Calculated properties

Compound, System, Functional, Remark, "Hf 4f7/2 core-level binding energy (CLBE, from the surface's pre-adsorption vacuum level, aligned to one measured peak) [eV]"
surface-fluorinated monoclinic HfO2(001) bearing 7.6 bridging fluorine atoms per square nanometer, "surface Hf atom (bonded to 4 O and 2 F, and to N of the adsorbate; 0.9 Å below the adsorbate-free surface's top heavy atom) beside intact adsorbed SiMe2(NMe2)2, coverage 0.95 per nm²", HSE06 ΔSCF on r2SCAN+rVV10 geometries, "its lab check passed, but had no case like this; one of several forms of this termination; the surface is metastable, as it has a lower form; its calibration, in a metal, may not carry over; less sure for a transition metal in a compound", 22.71